Calculated properties

Formula, Space group, Case, Theory, Remark, Result
chalcopyrite AgAlS2, No. 122, "Ti substitutional on Ag (Ti(Ag)), substituted fraction x = 1/10", r²SCAN, -, a-axis length 5.725 Å; lattice parameter c 10.35 Å; average of the 4 shortest interatomic distances from the doping site 2.511 Å; volumetric strain based on volume per atom -0.150 %
Ca1 Cl3 Rb1, No. 161, -, r²SCAN, -, a-axis length 7.603 Å; lattice parameter c 18.18 Å
tetragonal SrTiO3, No. 140, "F substitutional on O (F(O)) (6-fold site), substituted fraction x = 1/24", r²SCAN, -, a-axis length 5.520 Å; lattice parameter c 7.875 Å; average of the 2 shortest interatomic distances from the doping site 2.114 Å; volumetric strain based on volume per atom 0.676 %
HfZn2Ga2, Cmcm, -, r²SCAN, -, a-axis length 3.890 Å; length of lattice vector b 21.30 Å; lattice parameter c 3.870 Å; ρ_calc 9.294 g/cc; nearest-neighbor distance averaged over all atoms 2.701 Å; smallest interatomic separation 2.603 Å
Nb1 O6 Ra2 V1, No. 139, "La substitutional on Ra (La(Ra)), substituted fraction x = 1/6", GGA-PBEsol, not the ground state, a-axis length 5.720 Å; lattice parameter c 8.053 Å; average of the 12 shortest interatomic distances from the doping site 2.775 Å; volumetric strain based on volume per atom -1.101 %
B4 Ta3, No. 71, "Cl substitutional on B (Cl(B)) (9-fold site), substituted fraction x = 1/20", r²SCAN, -, a-axis length 3.168 Å; length of lattice vector b 3.291 Å; lattice parameter c 14.29 Å; average of the 2 shortest interatomic distances from the doping site 2.277 Å; volumetric strain based on volume per atom 3.313 %
Br2 S2 Zr1, -, nanosheet, HSE, -, a-axis length 6.831 Å; length of lattice vector b 12.08 Å; thickness between the outermost atoms 3.947 Å
Ca1 Si3, No. 139, "As substitutional on Si (As(Si)) (site 2 of 2), substituted fraction x = 1/48", r²SCAN, -, a-axis length 7.234 Å; lattice parameter c 11.37 Å; average of the 5 shortest interatomic distances from the doping site 2.685 Å; volumetric strain based on volume per atom 0.340 %
2H-BaNiO3, No. 194, "Hf substitutional on Ni (Hf(Ni)), substituted fraction x = 1/6", r²SCAN, -, a-axis length 5.712 Å; lattice parameter c 4.885 Å; average of the 6 shortest interatomic distances from the doping site 2.070 Å; volumetric strain based on volume per atom 4.498 %
C3 Hf1 Si2, No. 44, "La substitutional on Hf (La(Hf)), substituted fraction x = 1/9", r²SCAN, -, a-axis length 3.216 Å; length of lattice vector b 9.960 Å; lattice parameter c 4.554 Å; average of the 4 shortest interatomic distances from the doping site 2.403 Å; volumetric strain based on volume per atom 1.153 %
Ni1 O6 Ru1 Sr1, No. 149, "Mn substitutional on Ru (Mn(Ru)), 12.5% Mn-doped", GGA-PBEsol, -, a-axis length 4.986 Å; lattice parameter c 5.305 Å; average of the 6 shortest interatomic distances from the doping site 1.833 Å; volumetric strain based on volume per atom -0.745 %
B2 CoAl, -, "Zn substitutional on Co (Zn(Co)), substituted fraction x = 1/16", r²SCAN, -, a-axis length 2.836 Å; average of the 8 shortest interatomic distances from the doping site 2.510 Å; volumetric strain based on volume per atom 1.571 %